La3MgAg4 [P4/mmm] by DFT-r2SCAN => n(La 5d) per atom summed over filled states 2.4, centroid of the occupied La 5d PDOS (E$_{F}$ = 0) -1.68 eV, n(La 4f) per atom summed over filled states 0.1, centroid of the occupied La 4f PDOS (E$_{F}$ = 0) -1.52 eV, n(Ag 4d) per atom summed over filled states 9.8, centroid of the occupied Ag 4d PDOS (E$_{F}$ = 0) -5.09 eV
LaMg$_{2}$Ge [No. 123] by DFT-r2SCAN => n(Ge 4p) per atom summed over filled states 3.3, centroid of the occupied Ge 4p PDOS (E$_{F}$ = 0) -2.02 eV
ScTaVO$_{6}$ [No. 102] by r2SCAN+U => n(Sc 3d) per atom summed over filled states 1.1, occupied Sc 3d band center relative to the valence band maximum -3.86 eV, n(Ta 5d) per atom summed over filled states 2.3, occupied Ta 5d band center relative to the valence band maximum -4.80 eV, n(V 3d) per atom summed over filled states 2.9, occupied V 3d band center relative to the valence band maximum -3.33 eV
Y$_{2}$Pt$_{3}$GaSn$_{4}$ [No. 115] by DFT-r2SCAN => n(Y 4d) per atom summed over filled states 2.0, centroid of the occupied Y 4d PDOS (E$_{F}$ = 0) -2.48 eV, n(Pt 5d) per atom summed over filled states 9.1, centroid of the occupied Pt 5d PDOS (E$_{F}$ = 0) -3.75 eV, n(Ga 4s) per atom summed over filled states 1.1, centroid of the occupied Ga 4s PDOS (E$_{F}$ = 0) -7.28 eV
ScVIr$_{2}$Sb$_{2}$ [No. 31] by DFT-r2SCAN => n(Sc 3d) per atom summed over filled states 1.9, occupied Sc 3d band center relative to the valence band maximum -2.19 eV, n(V 3d) per atom summed over filled states 3.8, occupied V 3d band center relative to the valence band maximum -2.03 eV, n(Ir 5d) per atom summed over filled states 8.1, occupied Ir 5d band center relative to the valence band maximum -3.22 eV
hexagonal barium titanium sulfide [No. 194] by DFT-r2SCAN => n(Ba 5p) per atom summed over filled states 6.0, centroid of the occupied Ba 5p PDOS (E$_{F}$ = 0) -12.85 eV, n(Ti 3d) per atom summed over filled states 2.6, n(S 3p) per atom summed over filled states 4.9, centroid of the occupied S 3p PDOS (E$_{F}$ = 0) -2.50 eV
Sr$_{2}$Ac$_{2}$S$_{5}$ [No. 64] by r2SCAN+rVV10 => n(Ac 6d) per atom summed over filled states 1.9, n(Ac 5f) per atom summed over filled states 0.5, occupied Ac 5f band center relative to the valence band maximum -2.62 eV, n(S 3p) per atom summed over filled states 4.9, occupied S 3p band center relative to the valence band maximum -1.55 eV
Fr$_{2}$ZrTe$_{3}$O$_{12}$ [No. 166] by DFT-r2SCAN => n(O 2p) per atom summed over filled states 5.0, occupied O 2p band center relative to the valence band maximum -2.16 eV
Cu$_{3}$RhF$_{8}$ [No. 1] by r2SCAN+U => n(Cu 3d) per atom summed over filled states 9.4, occupied Cu 3d band center relative to the valence band maximum -3.59 eV, n(Rh 4d) per atom summed over filled states 7.1, occupied Rh 4d band center relative to the valence band maximum -3.13 eV, n(F 2p) per atom summed over filled states 5.6, occupied F 2p band center relative to the valence band maximum -5.79 eV
PdPt$_{8}$Cu$_{2}$ [No. 12] by DFT-r2SCAN => n(Pd 4d) per atom summed over filled states 9.2, centroid of the occupied Pd 4d PDOS (E$_{F}$ = 0) -2.88 eV, n(Pt 5d) per atom summed over filled states 9.0, centroid of the occupied Pt 5d PDOS (E$_{F}$ = 0) -3.33 eV, n(Cu 3d) per atom summed over filled states 9.7, centroid of the occupied Cu 3d PDOS (E$_{F}$ = 0) -2.28 eV
Cs$_{2}$AgLaI$_{6}$ [No. 164] by r2SCAN+rVV10 => n(Cs 5p) per atom summed over filled states 6.0, occupied Cs 5p band center relative to the valence band maximum -7.95 eV, n(Ag 4d) per atom summed over filled states 9.9, occupied Ag 4d band center relative to the valence band maximum -2.83 eV, n(La 5d) per atom summed over filled states 1.9, n(La 4f) per atom summed over filled states 0.2
Mg$_{6}$Pd$_{2}$Sn [No. 71] by DFT-r2SCAN => n(Pd 4d) per atom summed over filled states 9.7, centroid of the occupied Pd 4d PDOS (E$_{F}$ = 0) -3.44 eV, n(Sn 5s) per atom summed over filled states 1.8, centroid of the occupied Sn 5s PDOS (E$_{F}$ = 0) -7.78 eV, n(Sn 5p) per atom summed over filled states 4.1, centroid of the occupied Sn 5p PDOS (E$_{F}$ = 0) -2.93 eV
Ca$_{8}$ZnSn$_{2}$ [No. 12] by DFT-r2SCAN => n(Zn 3d) per atom summed over filled states 10, centroid of the occupied Zn 3d PDOS (E$_{F}$ = 0) -7.10 eV, n(Sn 5s) per atom summed over filled states 1.7, centroid of the occupied Sn 5s PDOS (E$_{F}$ = 0) -7.45 eV, n(Sn 5p) per atom summed over filled states 4.5, centroid of the occupied Sn 5p PDOS (E$_{F}$ = 0) -2.00 eV
Zr$_{6}$BBi$_{2}$ [No. 189] by DFT-r2SCAN => n(Zr 4d) per atom summed over filled states 3.1, centroid of the occupied Zr 4d PDOS (E$_{F}$ = 0) -1.72 eV, n(B 2p) per atom summed over filled states 2.6, centroid of the occupied B 2p PDOS (E$_{F}$ = 0) -2.33 eV, n(Bi 6s) per atom summed over filled states 1.6, centroid of the occupied Bi 6s PDOS (E$_{F}$ = 0) -11.88 eV
CrRh$_{3}$Ir$_{6}$ [No. 11] by DFT-r2SCAN => n(Cr 3d) per atom summed over filled states 5.0, centroid of the occupied Cr 3d PDOS (E$_{F}$ = 0) -2.44 eV, n(Rh 4d) per atom summed over filled states 8.2, centroid of the occupied Rh 4d PDOS (E$_{F}$ = 0) -3.30 eV, n(Ir 5d) per atom summed over filled states 7.8, centroid of the occupied Ir 5d PDOS (E$_{F}$ = 0) -3.74 eV
Fr$_{4}$Rb$_{3}$F$_{8}$ [No. 12] by DFT-r2SCAN => n(Rb 4p) per atom summed over filled states 6.0, centroid of the occupied Rb 4p PDOS (E$_{F}$ = 0) -8.16 eV, n(F 2p) per atom summed over filled states 5.8, centroid of the occupied F 2p PDOS (E$_{F}$ = 0) -0.90 eV
LiPtIn$_{2}$ [No. 225] by DFT-r2SCAN => n(Pt 5d) per atom summed over filled states 9.1, centroid of the occupied Pt 5d PDOS (E$_{F}$ = 0) -3.69 eV, n(In 5s) per atom summed over filled states 1.1, centroid of the occupied In 5s PDOS (E$_{F}$ = 0) -6.51 eV, n(In 5p) per atom summed over filled states 2.3, centroid of the occupied In 5p PDOS (E$_{F}$ = 0) -3.74 eV
MgAg$_{6}$Zn$_{5}$ [No. 71] by DFT-r2SCAN => n(Ag 4d) per atom summed over filled states 9.9, centroid of the occupied Ag 4d PDOS (E$_{F}$ = 0) -5.43 eV, n(Zn 3d) per atom summed over filled states 10, centroid of the occupied Zn 3d PDOS (E$_{F}$ = 0) -7.82 eV
Ba5Ca2Nb3O15 [I4/m] by DFT-r2SCAN => n(Ba 5p) per atom summed over filled states 5.9, centroid of the occupied Ba 5p PDOS (E$_{F}$ = 0) -10.61 eV, n(Nb 4d) per atom summed over filled states 2.6, centroid of the occupied Nb 4d PDOS (E$_{F}$ = 0) -3.15 eV, n(O 2p) per atom summed over filled states 5.1, centroid of the occupied O 2p PDOS (E$_{F}$ = 0) -1.68 eV
SrGdAuTe3 [Cmcm] by r2SCAN+rVV10 => n(Gd 5d) per atom summed over filled states 2.0, n(Gd 4f) per atom summed over filled states 7.1, occupied Gd 4f band center relative to the valence band maximum -5.68 eV, n(Au 5d) per atom summed over filled states 9.8, occupied Au 5d band center relative to the valence band maximum -4.34 eV, n(Te 5s) per atom summed over filled states 1.8
Hf$_{2}$ZrGe [No. 63] by DFT-r2SCAN => n(Hf 5d) per atom summed over filled states 3.0, centroid of the occupied Hf 5d PDOS (E$_{F}$ = 0) -1.55 eV, n(Zr 4d) per atom summed over filled states 3.0, centroid of the occupied Zr 4d PDOS (E$_{F}$ = 0) -1.34 eV, n(Ge 4s) per atom summed over filled states 1.3, centroid of the occupied Ge 4s PDOS (E$_{F}$ = 0) -9.04 eV
V3W2Mo3 [Immm] by DFT-r2SCAN => n(V 3d) per atom summed over filled states 3.9, centroid of the occupied V 3d PDOS (E$_{F}$ = 0) -1.57 eV, n(W 5d) per atom summed over filled states 4.9, centroid of the occupied W 5d PDOS (E$_{F}$ = 0) -2.54 eV, n(Mo 4d) per atom summed over filled states 5.3, centroid of the occupied Mo 4d PDOS (E$_{F}$ = 0) -2.55 eV
Nb$_{2}$Cr$_{3}$Si$_{3}$ [No. 38] by DFT-r2SCAN => n(Nb 4d) per atom summed over filled states 4.4, centroid of the occupied Nb 4d PDOS (E$_{F}$ = 0) -2.53 eV, n(Cr 3d) per atom summed over filled states 5.2, centroid of the occupied Cr 3d PDOS (E$_{F}$ = 0) -2.27 eV, n(Si 3p) per atom summed over filled states 2.9, centroid of the occupied Si 3p PDOS (E$_{F}$ = 0) -3.97 eV
LaGeI [No. 164] by r2SCAN+rVV10 => n(I 5p) per atom summed over filled states 5.2, centroid of the occupied I 5p PDOS (E$_{F}$ = 0) -3.95 eV
RePO$_{3}$Cl$_{6}$ [No. 14] by r2SCAN+rVV10 => n(Cl 3p) per atom summed over filled states 5.2, occupied Cl 3p band center relative to the valence band maximum -2.13 eV
ordered Ba$_{0.5}$Ca$_{0.5}$PdZn [No. 164] by DFT-r2SCAN => n(Ba 5p) per atom summed over filled states 6.0, centroid of the occupied Ba 5p PDOS (E$_{F}$ = 0) -13.98 eV, n(Pd 4d) per atom summed over filled states 9.7, centroid of the occupied Pd 4d PDOS (E$_{F}$ = 0) -2.95 eV, n(Zn 3d) per atom summed over filled states 10, centroid of the occupied Zn 3d PDOS (E$_{F}$ = 0) -7.43 eV
Ba2NiBi5 [I4mm] by r2SCAN+rVV10 => n(Bi 6p) per atom summed over filled states 3.6, centroid of the occupied Bi 6p PDOS (E$_{F}$ = 0) -2.38 eV
NdNi2Sb2 (neodymium nickel antimonide) [P4/nmm, tetragonal] by DFT-r2SCAN => n(Sb 5p) per atom summed over filled states 3.6, centroid of the occupied Sb 5p PDOS (E$_{F}$ = 0) -3.97 eV
KAmHfZrO$_{6}$ [No. 8] by DFT-r2SCAN => n(K 3p) per atom summed over filled states 5.9, occupied K 3p band center relative to the valence band maximum -12.35 eV, n(Am 6d) per atom summed over filled states 1.1, occupied Am 6d band center relative to the valence band maximum -3.64 eV, n(Am 5f) per atom summed over filled states 6.2, occupied Am 5f band center relative to the valence band maximum -0.61 eV
Y$_{3}$NiAl [No. 62] by DFT-r2SCAN => n(Y 4d) per atom summed over filled states 2.1, centroid of the occupied Y 4d PDOS (E$_{F}$ = 0) -1.38 eV, n(Ni 3d) per atom summed over filled states 8.9, centroid of the occupied Ni 3d PDOS (E$_{F}$ = 0) -2.08 eV, n(Al 3p) per atom summed over filled states 2.4, centroid of the occupied Al 3p PDOS (E$_{F}$ = 0) -2.18 eV
V$_{4}$O$_{3}$F$_{9}$ [No. 1] by r2SCAN+U => n(V 3d) per atom summed over filled states 2.9, occupied V 3d band center relative to the valence band maximum -3.53 eV, n(O 2p) per atom summed over filled states 4.6, occupied O 2p band center relative to the valence band maximum -3.97 eV, n(F 2p) per atom summed over filled states 5.6, occupied F 2p band center relative to the valence band maximum -4.93 eV
Zr$_{2}$NbGe$_{6}$ [No. 21] by DFT-r2SCAN => n(Zr 4d) per atom summed over filled states 3.2, centroid of the occupied Zr 4d PDOS (E$_{F}$ = 0) -2.18 eV, n(Nb 4d) per atom summed over filled states 4.4, centroid of the occupied Nb 4d PDOS (E$_{F}$ = 0) -2.11 eV, n(Ge 4s) per atom summed over filled states 1.4, centroid of the occupied Ge 4s PDOS (E$_{F}$ = 0) -8.26 eV